{"compound": "tetragonal LiFeSe2", "space_group": "I-42d", "method": "HSE06", "calculated minimum direct energy gap [eV]": 2.30}
{"compound": "ErMnSi", "space_group": "Pnma", "method": "r2SCAN", "remark": "4f moments left out", "magnetic moment per atom [Bohr magnetons per atom]": 0.00}
{"compound": "orthorhombic CoGaAl", "space_group": "Cmcm", "method": "PET-MAD, harmonic, on a structure that the potential relaxed and DFT didn't", "frequency of the softest zone-centre optic mode with a machine-learning interatomic potential (negative when imaginary) [cm-1]": 30, "highest Γ-point phonon frequency without LO-TO splitting (machine-learning potential) [cm-1]": 412, "minimum phonon frequency over cell-doubling q-points with a machine-learned interatomic potential (negative values denote imaginary frequencies) [cm-1]": 18, "largest imaginary phonon frequency from a machine-learning potential (given as negative, 0 if none) [cm-1]": 0, "phonon ω_max (MLIP) [cm-1]": 448, "MLIP-predicted mean phonon wavenumber [cm-1]": 237}
{"compound": "Y2RuO5", "space_group": "C2/m", "method": "r2SCAN", "E_f [eV per atom]": -2.88}
{"compound": "ScAlZrSe5", "space_group": "P-1", "method": "r²SCAN+rVV10", "V/N [A^3/atom]": 24.8}
{"compound": "ZB GaAs", "experiment": "formation enthalpy = -71 kJ/mol, or -0.368 eV/atom (298 K)", "method": "r²SCANh", "E_f [eV per atom]": -0.48}
{"compound": "rhombohedral Ba4CuO4", "space_group": "R-3m", "method": "r2SCAN", "V/N [A^3/atom]": 23.1}
{"compound": "ZrMnB4", "space_group": "Pbam", "system": "double counting: fixed, bands: r2scan, kelvin: 600", "method": "r²SCAN+DMFT at 600 K with a fixed double counting", "share of the density of states projected onto magnetic ions at the poorer gap edge in dynamical mean-field theory (0 if there is no gap or a wide band sets it) [%]": 0.00}
{"compound": "calcium ferrite-type NaV2O4", "method": "r²SCAN+U", "E_f [eV per atom]": -2.44}
{"compound": "monoclinic CaZr5C3", "space_group": "P2_1/m", "method": "r2SCAN", "remark": "the magnetic order is undecided", "magnetic moment per atom [Bohr magnetons per atom]": 0.01}
{"compound": "rock-salt SrSe", "space_group": "Fm-3m", "experiment": "formation enthalpy = -385.8 kJ/mol (298 K), cohesive energy = 776 kJ/mol (heats of formation)", "method": "the RPA on formation and cohesion (on r²SCAN's orbitals)", "random-phase-approximation (RPA) formation energy [eV per atom]": -2.38, "atomisation energy per atom within the random phase approximation (RPA) [eV per atom]": 4.33}
{"compound": "monoclinic La3Pd7Ge4", "space_group": "C2/m", "method": "r2SCAN", "magnetic moment per atom [Bohr magnetons per atom]": 0.00}
{"compound": "cubic ReMn3C", "space_group": "Pm-3m", "method": "r2SCAN", "max. atomic moment [Bohr magnetons]": 2.66, "magnetisation μ_0M [T]": 0.00, "magnitude of the spin polarization at the Fermi level [%]": 0.00}
{"compound": "(01-1) triclinic Cs8O(N3)3(SeO4)F surface", "space_group": "P1", "method": "r²SCAN+rVV10", "remark": "perhaps lowered by a distortion", "surface energy γ [J m⁻²]": 0.25}
{"compound": "tetragonal V2NiH6", "space_group": "I4/mmm", "method": "the RPA on the volume (on r²SCAN's orbitals)", "equilibrium volume V_0 within the random phase approximation (RPA) [A^3/atom]": 6.30}
{"compound": "MgIrAs2Se6", "space_group": "P21", "method": "r²SCAN+rVV10", "V/N [A^3/atom]": 21.5}
{"compound": "tetragonal MgMnN2", "space_group": "I-42d", "method": "r2SCAN", "magnetic moment per atom [Bohr magnetons per atom]": 0.00}
{"compound": "orthorhombic CoAl2Si", "space_group": "P2_12_12_1", "method": "r2SCAN", "V/N [A^3/atom]": 13.4}
{"compound": "rhombohedral ordered NiSe0.5S0.5", "space_group": "R3m", "method": "r²SCAN+rVV10", "magnetic moment per atom [Bohr magnetons per atom]": 0.01}
{"compound": "cubic TiPd2Zn", "space_group": "Fm-3m", "method": "PBEsol", "G-modulus [GPa]": 33, "Young's modulus [GPa]": 93}
{"compound": "orthorhombic Ca3Fe2B4C4AsP", "space_group": "Aea2", "method": "r2SCAN", "G-modulus [GPa]": 75, "Young's modulus [GPa]": 182}
{"compound": "tetragonal Mo5NiP2", "space_group": "P-4", "method": "r²SCAN+rVV10", "calculated energy gap [eV]": 0.00}
{"compound": "tetragonal Mn4GeSe2", "space_group": "I4/mmm", "method": "r²SCANh", "calculated minimum direct energy gap [eV]": 1.68, "crystal density [g/cm3]": 4.78, "decomposition energy ΔE_d (compound minus competing phases) [meV per atom]": 28}
{"compound": "orthorhombic Co2C", "space_group": "Pnnm", "method": "r2SCAN", "magnetic moment per atom [Bohr magnetons per atom]": 0.00}